According to GGA-PBE, Ce3HfO8 [P4/mmm, tetragonal] has an E_form of -3.43 eV per atom.